{"compound": "amorphous In-Ga-Zn oxide (In:Ga:Zn = 3:1:1)", "system": "O atom (bonded to 3 In; 2.91 Å from the defect) at an O vacancy (charge 0; the missing O was bonded to 4 In; nearest metals In at 1.9 Å, In at 2.3 Å, In at 2.6 Å, In at 2.6 Å and In at 2.8 Å)", "method": "LAK on r2SCAN geometries", "remark": "such values missed their lab check; a learned potential made the glass; it may ionize in a larger cell", "¹⁷O quadrupole coupling constant (C_Q) [MHz]": 5.81}
{"compound": "pristine (110) facet of InP", "system": "reaction As(CH3)3(g) → As(CH3)2* + CH3* (dissociative adsorption; As(CH3)2 goes to the P atom and CH3 to the In atom) at two bonded surface atoms (bare In and bare P), 1.47 nm² cell", "method": "r2SCAN+rVV10", "remark": "charges from the smooth valence density", "total Bader charge of the atoms that came from the gas, at the transition state [e]": 0.02, "q_Bader of the atoms that came from the gas, with the products adsorbed [e]": -0.22}
{"compound": "aminated monoclinic HfO2(001), with 3.8 bridging NH2 and 3.8 bridging OH per nm², after adding 3.8 HF per nm²", "system": "one impact of a neutral 50 eV Ar atom, incident along the normal, on a line that passes 0.12 Å from F 0.3 Å above the top and 1.94 Å from Hf 0.8 Å below the top, slab at 0 K, depths below the host's highest atom, negative above it", "method": "r2SCAN molecular dynamics", "remark": "the total energy wasn't well conserved; one trajectory, not a mean", "ΔPE at 191.6 fs [eV]": 19.38, "ΔPE at 313.1 fs [eV]": 16.47}
{"compound": "gas-phase ligand exchange NiCl2 + Si(CH3)3(N(CH3)2) → Ni(N(CH3)2)Cl + SiCl(CH3)3", "method": "r2SCAN-D4//ωB97X-D3(BJ)", "remark": "not checked against measurements", "enthalpy of activation at 298 K (triplet pathway, from separated reactants) [kJ mol⁻¹]": 13.5}
{"compound": "CuAu-I ordered InGaAs2", "space_group": "P-4m2", "system": "Be on Ga's site next to S on As's site, In and Ga in alternate (001) planes (the real alloy is mostly random), charge 0", "method": "r2SCAN", "remark": "such values missed their lab check, which had only other elements; one k-point can split like atoms by about 0.3 eV", "Ga 2p initial-state CLS (binding-energy scale, perfect-crystal reference) of one atom at a distance of 3.2 Å from the defect centre [eV]": 0.45, "In 3d core-electron binding energy shift ΔCEBE referenced to defect-free bulk (initial-state model, mean of 2 atoms at a distance of 3.2 Å from the defect centre) [eV]": 0.45, "In 3d core-electron binding energy shift ΔCEBE referenced to defect-free bulk (initial-state model, mean of 4 atoms at a distance of 4.3 Å from the defect centre) [eV]": -0.07, "Ga 2p core-electron binding energy shift ΔCEBE referenced to defect-free bulk (initial-state model, mean of 2 atoms at a distance of 4.3 Å from the defect centre) [eV]": -0.05}
{"compound": "Al(CH3CH(CH2)CH3)2(CH2CHCH2) adsorbed on Al-terminated Ni2Al3(10-11)", "method": "RPBE//rev-vdW-DF2", "remark": "the same calculation in rev-vdW-DF2 missed its lab check on binding energies; some starts fell apart, so it may be short-lived", "free energy of adsorption with harmonic vibrational contributions at 200 °C and 10 Pa [eV]": 0.69, "free energy of adsorption with harmonic vibrational contributions at 300 °C and 10 Pa [eV]": 1.01, "free energy of adsorption with harmonic vibrational contributions at 400 °C and 10 Pa [eV]": 1.32}
{"compound": "single-silanol-terminated (101) surface of α-cristobalite SiO₂ with a hydroxyl density of 4.9 nm⁻²", "system": "etch step (*CH2)SiF(CH3)2 + H2O(g) → *CH3 + SiF(CH3)2(OH)(g) (H2O breaking the last Si-C back bond), 1.63 nm² cell", "method": "r2SCAN+rVV10", "zero-point vibrational energy (ZPVE) correction to the barrier height from the adsorbed state [eV]": -0.13, "ZPE correction to E_TS (referenced to the separated reactants) [eV]": -0.02, "zero-point vibrational energy (ZPVE) correction to the pre-reaction adsorption energy [eV]": 0.11, "ZPE contribution to the overall reaction energy (reactants and products both separated) [eV]": 0.04}
{"compound": "Si(100)-(2×1) surface made up of H–Si–Si–NH₂ dimers with all NH₂ groups on one side of the row", "system": "band of the symmetric C-H stretch of CH3 bonded to C (3 modes per cell) at the reacting site after the step N-H* + Hf(NEtMe)4 → N-Hf(NEtMe)3* + HNEtMe, 1.2 nm² cell", "method": "rev-vdW-DF2", "remark": "the product may have lower forms", "harmonic band position averaged over modes with intensities as weights [cm⁻¹]": 2923}
{"compound": "model 2 of the amorphous SiO₂/amorphous InGaZnO₄ heterostructure", "system": "Si atom (bonded to 4 O at 1.59 to 1.68 Å; 2.3 Å from the defect's centre; 2.5 Å into the amorphous SiO2 from the interface) at interstitial H (charge +1; 2.8 Å into the amorphous SiO2 from the interface) in a stack", "method": "HSE06 ΔSCF", "remark": "atoms' shifts narrowly missed their lab check; one small model of the interface; the frozen core made Si's shifts 12% too large in test molecules", "Si 2p core-level shift with respect to the mean binding energy in the interior of a-SiO₂ without the defect [eV]": 0.52}
{"compound": "amorphous In-Ga-Zn-O (In:Ga:Zn = 2:1:1)", "system": "Zn atom (bonded to 4 O; to 3 O without the defect; 2.40 Å from the defect) at interstitial H (charge -1; as a hydroxyl; nearest metals Zn at 2.4 Å, Zn at 2.4 Å, Ga at 2.8 Å, In at 2.9 Å and Ga at 3.0 Å)", "method": "r2SCAN", "remark": "such values missed their lab check; a learned potential made the glass; it may ionize in a larger cell; metals trap two of the electrons, and in HSE06 such forms are almost never as stable as charge +1; the sign means little, as η is near 1", "electric quadrupole interaction constant C_Q(⁶⁷Zn) [MHz]": 26.0, "quadrupolar asymmetry parameter η_Q": 0.92}
{"compound": "diamond-cubic Ge", "system": "sulfur–indium defect pair (S_Ge–In_Ge), at the measured lattice, charge +1, atom: In with 3 Ge at 2.56 Å and 1 S at 2.68 Å, part of the defect", "method": "PBEsol ΔSCF on r2SCAN geometries", "remark": "such values missed their lab check, which had only other elements; one k-point can split like atoms by about 0.3 eV; less sure, as charge may have moved towards the hole", "In 3d binding energy minus that of indium substituting for germanium in charge state -1 [eV]": 0.89}
{"compound": "N dopant at the O site of amorphous Ga-Zn-O with cation ratio Ga:Zn = 5:1", "system": "at an O site originally bonded to Ga at 1.84 Å, Ga at 1.88 Å, Ga at 1.90 Å", "method": "HSE06", "remark": "a learned potential made the glass; not checked against measurements, and a related check on crystals missed; a single hole may be bound too weakly; one site in one model", "(+/0) charge transition level below the CBM [eV]": 1.97, "(0/-) charge transition level below the CBM [eV]": 1.42, "(+/0) charge transition level above the VBM [eV]": 1.43, "(0/-) charge transition level above the VBM [eV]": 1.97}
{"compound": "amorphous In-Zn-O with In:Zn = 2:1", "system": "O atom (of a hydroxyl; neighbours In at 2.19 Å (which has 5 O), In at 2.28 Å (6 O), In at 2.32 Å (5 O); H at 0.978 Å; 0.98 Å from the defect) at interstitial H (charge -1; as a hydroxyl; nearest metals In at 2.4 Å, In at 2.7 Å, In at 2.7 Å, In at 3.3 Å and In at 3.4 Å)", "method": "r2SCAN ΔSCF", "remark": "a learned potential made the glass; it may ionize in a larger cell; metals trap two of the electrons, and in HSE06 such forms are almost never as stable as charge +1; without the cell's charged background, about 0.2 eV higher per unit of positive charge", "O 1s binding energy relative to the average for oxygen in the defect-free film [eV]": 1.70}
{"compound": "bare Ru(0001)", "system": "surface Ru atom (bonded to 9 Ru, and to O of the adsorbate; level with the adsorbate-free surface's top heavy atom) beside intact adsorbed BuPO3H2, coverage 0.63 per nm²", "method": "r2SCAN on r2SCAN+rVV10 geometries", "ground-state Bader charge of Ru [e]": 0.16, "q_Bader(Ru) with the core hole (hole charge included) [e]": -0.13}
{"compound": "dissociation of adsorbed HCHO into adsorbed HCO and H on CO-precovered Rh(111) (9.9 CO per nm²)", "system": "1.01 nm² cell", "method": "harmonic transition-state theory on rev-vdW-DF2", "remark": "this method missed its lab check on clean surfaces' barriers; the barrier may be too high, as the path starts above the reactants' lowest state; any barrier to entering the layer is left out", "log10 γ (reaction probability per gas-phase collision with the surface, no blocking by the layer, 300 °C)": -2.0}
{"compound": "bixbyite In₂O₃", "system": "oxygen–hydrogen defect pair (Oᵢ–Hᵢ), net spin 0 μB at charge +1 and 1 μB at charge 0, in a metastable form at charge +1", "method": "DD-r2SCAN", "remark": "a lower electronic state was found; one charge is never the lowest (negative U); one vibration describes it poorly; from an extrapolated curve; such barriers missed their lab check, and real ones can be far lower", "classical barrier for electron capture at charge state +1 (configuration-coordinate diagram) [eV]": 0.62, "electron capture barrier from Marcus theory (initial charge state +1) [eV]": 0.31}